First-principles data

crystal  space group  case  method  remark  CBM effective mass [m0]
monoclinic ordered Al0.5Ga0.5S  Cm  -  r2SCAN+D3(BJ)  doubtful  0.48
LaPbO2Br  I4mm  -  GGA-PBEsol  -  0.43
cubic CaSiO3 perovskite  Pm-3m  -3% uniaxial strain along [001]  GGA-PBEsol  -  0.40
hexagonal FeN3O3Br  P6_3mc  pressurized to 1 GPa  r2SCAN+D3(BJ)  doubtful  5.47